Simulation summary

We ran ωB97X-V on an intermediate in the gas-phase formation of WHCl4 and AlH2Cl from WCl5 and AlH3 via ligand exchange (doublet, with both the old and the new bonds, off the path) and found that its bond length d_W–Al of the additional bond between the two reacting species is 3.02 angstrom, its Mayer bond order of the additional W–Al bond between the two reactants is 0.20, its sum of Hirshfeld charges on the atoms of the first reactant is 0.04 e and its fragment spin population of reactant 1 is 0.98. When an intermediate in the gas-phase formation of WH(O)Cl3 and Al(CH3)2Cl from WOCl4 and AlH(CH3)2 via ligand exchange (in the singlet state, with the new bonds and those yet to be cleaved) is calculated with ωB97X-V, the bond length d_W–Al of the additional bond between the two reacting species is 3.18 angstrom, the Mayer bond order of the additional W–Al bond between the two reactants is 0.13 and the sum of Hirshfeld charges on the atoms of the first reactant is -0.08 e. We ran ωB97X-V on an intermediate in the gas-phase formation of WH(O)F3 and Al(CH3)2F from WOF4 and AlH(CH3)2 via ligand exchange (in the singlet state, with the new bonds and those yet to be cleaved) and found that its bond length d_W–Al of the additional bond between the two reacting species is 3.06 angstrom, its Mayer bond order of the additional W–Al bond between the two reactants is 0.12 and its sum of Hirshfeld charges on the atoms of the first reactant is -0.12 e.